Q: What does RPBE//rev-vdW-DF2 give for the (11-21) surface plane of trigonal Ni2Al3 in P-3m1 (outer planes as cut: Ni/Al/Al/Ni at depths of 0.0/0.4/0.9/1.3 Å, axes: 4.0 × 4.0 × 4.9 Å) (remark: not checked against measurements)?
A: The surface energy (at mid-range chemical potentials) is 1.93 J/m².

Q: What does ωB97M-V/C-PCM//B3LYP-D4 with no outer waters and a literature proton hydration energy give for the aqueous deprotonation step [VO2Cl(OH)]⁻ → [VO3Cl]²⁻ + H⁺ (remark: the same calculation in ωB97M-V/SMD missed its lab check)?
A: The −log Ka at 25 °C is 15.7.

Q: What does r2SCAN meta-GGA give for a Zn atom (bonded to 3 O; 3.33 Å from the defect) at an O vacancy (charge 0; the missing O was bonded to 3 In; nearest metals In at 1.9 Å, In at 2.0 Å, In at 3.0 Å, Zn at 3.3 Å and In at 3.6 Å) in amorphous InGaZnO4 of low density (4.75 g/cm³) (remark: such values missed their lab check; a learned potential made the glass)?
A: The C_Q (e²qQ/h) of ⁶⁷Zn is 54.2 MHz and the EFG asymmetry parameter η is 0.35.

Task: estimate the LAK on r2SCAN geometries result for an O atom (bonded to 3 In; 3.81 Å from the defect) at an O vacancy (charge 0; the missing O was bonded to 3 In; nearest metals In at 1.8 Å, In at 1.8 Å, In at 2.1 Å, Ga at 3.6 Å and Zn at 3.7 Å) in amorphous mixed oxide of indium, gallium and zinc in the atomic proportions 3:1:2 (remark: such values missed their lab check; a learned potential made the glass).
Answer: ¹⁷O quadrupolar coupling constant C_Q 3.47 MHz